Simulation summary

WC gives the (311) facet of tellurium in #221 (9.5 Å thick) a work function φ of 4.82 eV. As measured, Te (amorphous) has a work function of 4.95 eV. HSE06 gives H substituting for O (5-fold site) in Ca2SnO4 in Pbam (1 in 32) a calculated width of the largest electronic gap close to EF of 4.356 eV and a calculated HOMO-LUMO energy gap ΔEHL of 0.000 eV. When undoped Ca2SnO4 (Pbam) is measured, the band gap is 5.05 eV.